DFT results

When GeAsTe3(10-13) surface (space group P-31m) (Te termination above Te, half a plane of Ge, Te, As, Te and Te, from the bulk band edges) is calculated with HSE06, the IP is 4.90 eV.
When the (14-50) surface of Y3InO6 (space group R-3) (ending in O over YO, from the bulk band edges) is calculated with HSE06, the IP is 5.87 eV.
When ZrHfO4(11-1) surface (space group P21/c) (O termination above HfZrO2, from the bulk band edges) is calculated with r2SCAN, the IP is 7.67 eV.
When ZrHf7O16(101) surface (space group I-4m2) (2 O termination above 2 O and 4 Hf, from the bulk band edges) is calculated with HSE06, the IP is 8.25 eV.
We ran r2SCAN+rVV10 on CdHgTe2(10-10) surface (space group P3m1) (CdTe termination above HgTe, from the bulk band edges) and found that its IP is 5.17 eV.
We ran r2SCAN+rVV10 on the (221) surface of cubic CsGeBr3 (space group Pm-3m) (ending in CsBr over GeBr2, from the bulk band edges) and found that its IP is 3.87 eV.
We ran HSE06 on FeNaF3(001) surface (space group Cmcm) (NaF termination above F, from the bulk band edges) and found that its IP is 4.87 eV.
We ran HSE06 on PtErSb(100) surface (space group F-43m) (half a plane of Pt termination above ErSb, from the bulk band edges) (remark: 4f levels left out) and found that its IP is 3.93 eV.
We ran r2SCAN on ZrCuKSe3(001) surface (space group Cmcm) (half a plane of KCuSe termination above Se, from the bulk band edges) and found that its IP is 4.50 eV.
We ran HSE06 on inverse trirutile Cr2TeO6(100) surface (3 O termination above Cr2Te, from the bulk band edges) and found that its IP is 8.73 eV.
We ran HSE06 on FeCuAg2F7(20-1) surface (space group C2/c) (half a plane of F termination above F and F, from the bulk band edges) and found that its IP is 7.46 eV.
When perovskite GaYO3(001) surface (space group Pnma) (O termination above 2 O and Y, from the bulk band edges) is calculated with HSE06, the IP is 6.91 eV.